Computed values

With r2SCAN meta-GGA, we obtain for Zr3FeCo8Al4 (Pm-3m) a magnetic moment of 0.50 μ_B/atom. With r2SCAN meta-GGA, we obtain for cubic SrK₂Si₄ (P2₁3, no. 198) a magnetic moment of 0.00 μ_B/atom. With r2SCAN meta-GGA, we obtain for orthorhombic Fe₂W₄Ge (Cmmm, no. 65) a magnetic moment of 0.00 μ_B/atom. Calculations on triclinic HfGaBO₅ (P1̄, no. 2) with r2SCAN meta-GGA yield a magnetic moment of 0.00 μ_B/atom. Calculations on tetragonal SiSe₂ (I4̄2d, no. 122) with HSE06 hybrid DFT yield a magnetic moment of 0.00 μ_B/atom. With r2SCAN meta-GGA, we obtain for tetragonal InCoV₄CaSi (P4/mbm, no. 127) (remark: the magnetic order is undecided) a magnetic moment of 0.23 μ_B/atom. With r2SCAN meta-GGA, we obtain for rhombohedral Bi₃RhCa₃ (R3̄m, no. 166) a magnetic moment of 0.00 μ_B/atom. Calculations on triclinic Mo₇Si₃ (P1̄, no. 2) with r2SCAN meta-GGA yield a magnetic moment of 0.00 μ_B/atom. Calculations on monoclinic BeB₂O₄ (Pc, no. 7) with r2SCAN meta-GGA yield a magnetic moment of 0.00 μ_B/atom. Calculations on orthorhombic Sn₄CrTi₂ (Pbcm, no. 57) with r2SCAN meta-GGA yield a magnetic moment of 0.00 μ_B/atom. Calculations on tetragonal TiK₄O₄ (P4̄2₁c, no. 114) with r2SCAN meta-GGA yield a magnetic moment of 0.00 μ_B/atom. Calculations on cubic Hg₄PoS₃ (P4̄3m, no. 215) with r²SCAN+rVV10 yield a magnetic moment of 0.00 μ_B/atom. With r²SCAN+U, we obtain for La2VO5 (I41/amd) a magnetic moment of 0.00 μ_B/atom. As measured, FeLaO3 (orthorhombic perovskite, Pnma) has a saturation moment per atom of 0.0088 μB (single crystal, in a saturating field, weak ferromagnetic moment of canted antiferromagnet). Calculations on rhombohedral FeLaO₃ (R3̄c, no. 167) with r²SCAN+U yield a magnetic moment of 0.00 μ_B/atom. With r²SCAN+U, we obtain for NiV2O5 (C2/c) (remark: the magnetic order is undecided) a magnetic moment of 0.50 μ_B/atom. Calculations on triclinic VCu₂O₃ (P1̄, no. 2) with r²SCAN+U yield a magnetic moment of 0.00 μ_B/atom.